DFT results

BaPoB<sub>2</sub>O<sub>6</sub> (space group R-3, no. 148) by PBEsol => formation energy -2.24 eV per atom
PdIrLi<sub>3</sub> (space group R-3m, no. 166) by r2SCAN => formation energy -0.27 eV per atom